[r²SCAN] 3C-silicon carbide, N interstitial (N_i), 3C polytype, charge 0, C2v symmetry, atom: the defect's N, with 1 C and 2 Si as neighbours: highest local vibrational mode (LVM) frequency with only this atom allowed to move = 969 cm^-1, Einstein wavenumber along the intermediate principal axis (all other atoms fixed) = 916 cm^-1, Einstein wavenumber along the softest principal axis (all other atoms fixed) = 288 cm^-1